Formula & Space group & Method & Remark & Result \\
\hline
monoclinic CsTl₂BS₃ & P2₁/m & r²SCAN+rVV10 & - & m*h,b 1.0 m_0; mh* (4° from a) 1.6 m_0; mh at 4° to the (001) plane normal 3.5 m_0 \\
Mg6InSn5 & Immm & r2SCAN & metallic, and in good metals electrons carry most of the heat & Pugh's ductility index (B/G) 3.76; longitudinal sound velocity 3.67 km s⁻¹; transverse sound velocity 1.63 km s⁻¹; average sound velocity 1.83 km s⁻¹; Debye temperature (ΘD) 191 K; minimum lattice thermal conductivity 0.47 W m-1 K-1 \\
tetragonal La₂PtCu₃Sn₄ & P-4m2 & r2SCAN & - & average Bader volume per La atom 23.3 Å³; average Bader volume per Pt atom 24.9 Å³; average Bader volume per Cu atom 17.0 Å³; average Bader volume per Sn atom 24.0 Å³ \\
orthorhombic Y₄CuSn₈ & Pmm2 & r2SCAN & - & Y 4d electron count per atom (filled states) 2.2; occupied Y 4d band centre relative to EF -2.13 eV; Cu 3d electron count per atom (filled states) 9.7; occupied Cu 3d band centre relative to EF -3.68 eV; Sn 5s electron count per atom (filled states) 1.4; occupied Sn 5s band centre relative to EF -7.36 eV \\
monoclinic CaAu₃Ga₂ & C2/m & r2SCAN & - & average Bader volume per Ca atom 14.3 Å³; average Bader volume per Au atom 24.4 Å³; average Bader volume per Ga atom 15.6 Å³ \\
cubic Pt₃In₈Ga & Pm-3m & r2SCAN & - & CIELAB lightness L* 84; colour parameter a* -4; color parameter b* -1; CIE 1976 a,b chroma 4 \\
triclinic C₁₂H₃₄Cl₂N₂O₂ & P-1 & r²SCAN+rVV10 & - & electron effective mass at 7° from [110] 0.73 m_0; electron effective mass at 16° from [1−11] 1.0 m_0; electron effective mass at 10° from [011] 1.5 m_0 \\
BiClF2 & Cmcm & r²SCAN+rVV10 & - & E_f -2.18 eV/atom \\
orthorhombic Tm₂CrS₄ & Pca2₁ & r2SCAN & - & average Tm Bader charge 1.99 e; average Cr Bader charge 1.22 e; average S Bader charge -1.30 e \\
marokite-type Mn₃O₄ & - & r²SCAN+U & - & Mn 3d electron count per atom (filled states) 5.0; VBM-referenced center of mass of the occupied Mn 3d partial DOS -3.48 eV; O 2p electron count per atom (filled states) 5.1; VBM-referenced center of mass of the occupied O 2p partial DOS -3.83 eV \\
cubic TaCr₂ & Fd-3m & r2SCAN & - & density of states at the Fermi energy 0.82 per eV per atom \\
monoclinic K₂UZrS₄ & P2/m & r2SCAN & - & ρ × λ (worst axis) 108 ×10⁻¹⁶ Ω m² \\
sulvanite-type Cu₃TaS₄ & - & r2SCAN & - & energy offset between the first and second valence bands 0.00 eV \\
MoCrCo2 & P4/mmm & r2SCAN & - & logarithmic volume derivative of the magnetic moment 3.24; bulk modulus (K) 166 GPa \\
PbHF3 & P21/m & HSE06 & - & theoretical minimum vertical gap between the valence and conduction bands 6.22 eV; theoretical electronic band gap Eg with SOC included 5.40 eV; theoretical smallest direct gap including spin–orbit coupling (SOC) 5.77 eV \\
monoclinic Sc(SO₄)(OH) & C2/c & r2SCAN & - & O 2p electron count per atom (filled states) 4.9; VBM-referenced center of mass of the occupied O 2p partial DOS -2.72 eV \\